DFT results

We ran r²SCAN+rVV10//rev-vdW-DF2 on the CH$_{3}$O(ads) layer on C49-TiSi$_{2}$(021) (Si-term., a < c < b) (periodic surface cell of 1.36 square nanometres) (remark: not checked against measurements; the surface itself rearranges; at best metastable in rev-vdW-DF2) and found that its mean energy of formation per adspecies at a surface density of 11.8 nm⁻², relative to CH$_{4}$(g), H$_{2}$O(g) and H$_{2}$(g) is 0.41 eV.
When Ru4 adsorbed on single-layer 1T-PtSe$_{2}$ (before reaction with the surface) is calculated with GGA-PBEsol (remark: the same calculation in r2SCAN+rVV10 missed its lab check; rests on an intact structure that is metastable against reacting with the surface), the energy of the heaped or upright form less the flat-lying form is -0.86 eV.
When Sc on Si's site next to interstitial C in 4H-SiC (P63mc) (4H polytype, charge +1, Cs symmetry) is calculated with HSE06 at r²SCAN's lattice, the d(C–C) at the defect is 1.254 Å.
When polar orthorhombic (Pca21) ZrO2 with Si on 6.25% of the cation sites and Ce on 6.25% of the cation sites (stress-free, one quasi-random Zr28Si2Ce2O64 cell) is calculated with r²SCAN+rVV10, the ECN of O is 3.1 and the mean bond length around O is 2.096 Å.
We ran r²SCAN+rVV10 on one Mo atom on free-standing monolayer h-BN with a single B vacancy whose 3 rim atoms are replaced by O (where it lands) (remark: this method missed its lab check) and found that its out-of-plane distance from the centre plane of the sheet is 2.54 Å.
When interstitial Mo in wurtzite BeO (P63mc) is calculated with DD-RSH-CAM (remark: a lower state may be missing; this method missed its lab check on levels), the 0–0 transition energy for hole capture starting from charge state +1 is 6.19 eV, the lattice relaxation energy for hole capture by the +1 charge state is 1.50 eV, the avg. phonon energy (h⁺ capture at q = +1) is 106 meV, the lower limit of the Huang-Rhys parameter for hole capture at q = +1 is 14.1, the classical barrier for nonradiative hole capture in charge state +1 is 3.67 eV and the PL peak position for radiative hole capture by the +1 charge state is 4.69 eV.
We ran r²SCAN+rVV10 on the reaction Si-N + H2S → Si-SH + H-N of one molecule with one Si-N bond in amorphous-phase Si$_{3}$N$_{4}$ (avg. over 3 typical bond sites) (remark: this method missed its lab check on reaction energies; a learned potential made the glass; many such bonds gave no path; at some sites the attacked bond doesn't fully break) and found that its Δ$_{r}$E relative to the infinitely separated molecule and glass, negative if exoergic is 2.98 eV.
We ran DFT-LDA on TiO$_{2}$ in the rutile structure ((100) film strained 25% of the way to the lattice of WO2, space group Pnnm) (remark: not checked against measurements) and found that its strain energy relative to the unstrained cell is 9.6 meV per formula unit, its mean biaxial stress (negative if compressive) is -1.9 GPa, its imposed in-plane lattice strain via the basal cell edge (+ = tensile) is 1.69 % and its imposed in-plane lattice strain via the c-axis length (+ = tensile) is -1.41 %.
When a surface O atom (bonded to H and 2 Zr; 0.1 Å above the adsorbate-free surface's top heavy atom) beside reacted HF (split into F (on Zr) and H (on O)) on bare monoclinic-phase ZrO$_{2}$ ($\bar{1}$11) substrate (θ = 0.75 nm⁻²) is calculated with PBEsol ΔSCF on r²SCAN+rVV10 geometries (remark: its lab check passed, but had no case like this; other products may be lower), the O 1s BE (vs. E$_{vac}$ of the adsorbate-free surface, one-point calibration to experiment) is 536.94 eV and the O 1s chemical shift referenced to the substrate's own O 1s line is 1.60 eV.
When a free-standing (100) film of 8 cation layers cut from tetragonal (P42/nmc) HfO2 (indexed on a 3.6 × 3.6 × 5.2 Å cell, at -1.5% biaxial strain, bare) is calculated with r²SCAN+rVV10 (remark: not checked against measurements; the film left that phase as it relaxed, and what it became depends on the search), the eff. coordination no., cation layer 1 from the surface, avg. of both faces is 5.7, the eff. coordination no., cation layer 2 from the surface, avg. of both faces is 6.7, the eff. coordination no., cation layer 3 from the surface, avg. of both faces is 6.5 and the eff. coordination no., cation layer 4 from the surface, avg. of both faces is 6.6.
We ran r2SCAN meta-GGA on wurtzite-type AlN with magnesium substituted on 25% and tantalum on 12.5% of the cation sites ((0001) growth plane, +2% biaxial strain, disorder represented by a single quasi-random Al$_{30}$Mg$_{12}$Ta$_{6}$N$_{48}$ supercell) (remark: the same calculation in r2SCAN+rVV10 missed its lab check) and found that its ε$_{∞}$,⊥ is 4.76 and its out-of-plane optical dielectric constant (parallel to c) is 5.12.
When interstitial hydrogen close to the interface of a HfO$_{2}$/SiO$_{2}$ bilayer on (001)-oriented Si$_{0.75}$Ge$_{0.25}$ biaxially strained to the Si lattice constant (in the Si$_{0.75}$Ge$_{0.25}$ layer, 6.6 Å from its lower (001) boundary with SiO$_{2}$ (interface 4), +1 state bonded to 2 Si, -1 state to 1 Si) is calculated with TASK (remark: one site in one model; a metastable level in HSE06; the same calculation in HSE06 missed its lab check), the +1/0 trap level above the Si$_{0.75}$Ge$_{0.25}$ valence band edge is 0.53 eV and the 0/-1 trap level above the Si$_{0.75}$Ge$_{0.25}$ valence band edge is 0.23 eV.
When Lu5Ge3 (P63/mcm) (r2SCAN structure) is calculated with r2SCAN meta-GGA, the average carrier speed at the Fermi level is 3.19 ×10⁵ m/s.
When the [011] step on the (100) surface of Rh (metallic rhodium) (Fm$\bar{3}$m, cubic) (unreconstructed, monatomic step, from vicinal (5 $\bar{1}$ 1), terrace width 6.7 Å) is calculated with LDA on rescaled PBEsol geometries (remark: such dipoles came out smaller than the few measured ones), the step dipole moment per repeat unit (positive when it reduces the work function) is 0.094 D.
We ran r²SCAN+rVV10 on SnEt4 adsorbed on hydroxylated α-Al2O3(0001), with 15.3 bridging OH per nm² (coverage 0.73 per nm², intact) (remark: not checked against measurements) and found that its E$_{slab}$+ads − E$_{slab}$ − E$_{ads}$,free is -0.78 eV.
We ran r²SCAN+rVV10 on a surface Cu atom (bonded to 9 Cu, and to N of the adsorbate; level with the adsorbate-free surface's top heavy atom; one of 3 alike) beside reacted NF3 (split into FN (on Cu) and 2 × F (on Cu)) on clean Cu(111) surface (θ = 1.14 nm⁻²) (remark: other products may be lower) and found that its minimum Cu–Cu bond length is 2.47 Å, its largest bond length d(Cu–Cu) is 2.66 Å and its length of the Cu-N bond to the adsorbed species is 1.89 Å.
When a free-standing rutile (P42/mnm) GeO$_{2}$(100) slab with 4 cation layers (adsorbate-free) is calculated with r²SCAN+rVV10 (remark: not checked against measurements; the k-mesh can miss a band edge), the mean electron affinity χ of the two faces, referenced to the bulk conduction band minimum is 6.13 eV.
When CHNH$_{2}$ adsorbed on Si-terminated PtSi(011) (axes b < a < c) is calculated with rev-vdW-DF2, the shortest C–Si bond length between adsorbate and surface is 1.85 Å, the d(C–H) in the adsorbate is 1.10 Å, the d(C–N) in the adsorbate is 1.32 Å and the max. N-H bond length (adsorbate) is 1.03 Å.
When the reaction Ir(CH2CHCHCH2)(Cp)* + O* → Ir(CH2CHCCH2)(Cp)* + OH* on Ir(111) is calculated with optB88-vdW//rev-vdW-DF2 (remark: the same calculation in rev-vdW-DF2 missed its lab check; a lower path, on which other bonds change too, may exist; no saddle was found on the path), the forward barrier on the proposed reaction coordinate, measured from the reactants adsorbed apart from each other is 0.51 eV.
We ran HSE06 hybrid DFT on substitutional N on the O site (NO) in wurtzite zinc(II) oxide (charge +2, spin 1/2, about Cs symmetry, nucleus: Zn with 2 O at 1.91 Å, 1 N at 1.93 Å and 2 Zn at 2.75 Å, 1.93 Å from the atom with the most spin) (remark: this charge is never the stable one; the isotropic part lacks core polarization) and found that its smallest-magnitude principal value of the ⁶⁷Zn hyperfine tensor is -18.5 MHz, its intermediate-magnitude principal value of the ⁶⁷Zn hyperfine tensor is -19.1 MHz and its ⁶⁷Zn A-tensor principal value (largest by magnitude) is -21.6 MHz.
We ran r²SCAN+rVV10 on the reaction Si-H + H2 → Si-H + H2 of one molecule with one Si-H bond in hydrogenated amorphous silicon carbonitride (a-SiCN:H, 39 at.% H, Si$_{36}$N$_{22}$C$_{28}$H$_{54}$ cell) (local environment of one 1.48 Å bond selected for an energetically low transition state: target Si linked to 1 H and 3 C, outgoing H to 1 Si) (remark: the glass is a bond-switching model; an exchange, so it measures only a rearrangement of the glass) and found that its ZPE correction to the reaction energy (relative to the free gas and the empty glass, by-product removed to the gas phase) is 0.00 eV.
We ran HSE06+rVV10 on r²SCAN+rVV10 geometries on one Al atom on a free-standing 1H-WSe$_{2}$ sheet with an isolated W vacancy (remark: the same calculation in r2SCAN+rVV10 missed its lab check) and found that its E$_{sheet}$ + E$_{free}$ atom − E$_{sheet}$+atom at the most stable site is 7.45 eV and its relative energy of the deepest site (zero: adatom on pristine sheet) is -6.41 eV.
When polar orthorhombic HfO$_{2}$ whose cation sites are 12.5% Y and 6.25% Ti, with 3.12% of the O sites vacant to compensate (0 GPa, Hf$_{26}$Y$_{4}$Ti$_{2}$O$_{62}$ quasirandom supercell, single configuration) is calculated with DFT-LDA (remark: not checked against measurements; the polar phase is strongly distorted), the K$_{VRH}$ is 225 GPa and the isotropic aggregate shear modulus, (G$_{V}$ + G$_{R}$)/2 is 96 GPa.
When the reaction Al(EtCp)(CH3)* → Al(EtCp)* + CH3* on Al/Ir-terminated IrAl(110) is calculated with r²SCAN+rVV10//rev-vdW-DF2 (remark: this method puts whole depositions too far uphill), the reaction energy E$_{rxn}$, non-interacting separate adsorbates is 0.52 eV.